compound & space group & method & result \\
\hline
CaSb3O4Br3 & I4mm & r2SCAN+rVV10 & ⟨V_Bader⟩(Ca) 12.2 Å^3; ⟨V_Bader⟩(Sb) 17.9 Å^3; ⟨V_Bader⟩(O) 12.5 Å^3; ⟨V_Bader⟩(Br) 31.4 Å^3 \\
La₃CuAl & C2/m & r2SCAN & ⟨V_Bader⟩(La) 27.9 Å^3; ⟨V_Bader⟩(Cu) 26.2 Å^3; ⟨V_Bader⟩(Al) 30.9 Å^3 \\
Cs₂OsP₂ & Ibam & r2SCAN+rVV10 & ⟨V_Bader⟩(Cs) 38.4 Å^3; ⟨V_Bader⟩(Os) 21.1 Å^3; ⟨V_Bader⟩(P) 30.9 Å^3 \\
CaCu₆Ga₆ & Immm & r2SCAN & ⟨V_Bader⟩(Ca) 12.7 Å^3; ⟨V_Bader⟩(Cu) 13.3 Å^3; ⟨V_Bader⟩(Ga) 15.7 Å^3 \\
La4InSbN & Cmcm & r2SCAN+rVV10 & ⟨V_Bader⟩(La) 25.4 Å^3; ⟨V_Bader⟩(In) 45.7 Å^3; ⟨V_Bader⟩(Sb) 45.8 Å^3; ⟨V_Bader⟩(N) 15.1 Å^3 \\
HgNiO₂ & R3̄m & r2SCAN+U & ⟨V_Bader⟩(Hg) 19.7 Å^3; ⟨V_Bader⟩(Ni) 9.0 Å^3; ⟨V_Bader⟩(O) 11.5 Å^3 \\
Mg3Ga2Al & Ibam & r2SCAN & ⟨V_Bader⟩(Mg) 7.5 Å^3; ⟨V_Bader⟩(Ga) 39.2 Å^3; ⟨V_Bader⟩(Al) 16.8 Å^3 \\
Rb₂CaCdP₂ & Ibam & r2SCAN+rVV10 & ⟨V_Bader⟩(Rb) 30.4 Å^3; ⟨V_Bader⟩(Ca) 14.8 Å^3; ⟨V_Bader⟩(Cd) 21.4 Å^3; ⟨V_Bader⟩(P) 40.0 Å^3 \\